Computed values

r2SCAN ΔSCF on r2SCAN+rVV10 geometries run on bare Ru(0001) surface, surface Ru atom (bonded to 9 Ru, and to 2 C and Mo of the adsorbate; 0.2 Å above the adsorbate-free surface's top heavy atom; one of 2 alike) beside intact adsorbed Mo(C6H6)2, coverage 0.99 per nm² (remark: its lab check passed, but had no case like this; partly dissociated, with a bond stretched by over 18%; at best metastable, as a reacted form is lower) finished: core-level Ru 3d5/2 binding energy (from the Fermi level, calibrated to one measured line) = 279.84 eV, core-level Ru 3d5/2 binding-energy shift (relative to the substrate's own line) = -0.15 eV, initial-state part of the Ru 3d5/2 shift (relative to the substrate's own line) = -0.16 eV, final-state (screening) part of the Ru 3d5/2 shift (relative to the substrate's own line) = 0.01 eV
r2SCAN+rVV10 run on a 4-layer stack of InSe in AbbA BaaB AccA CaaC stacking, sites lettered from the bottom, anions in capitals finished: spacing between the facing atomic planes of layers 1 and 2 (from the bottom) = 3.161 Å, spacing between the facing atomic planes of layers 2 and 3 (from the bottom) = 3.115 Å, spacing between the facing atomic planes of layers 3 and 4 (from the bottom) = 3.161 Å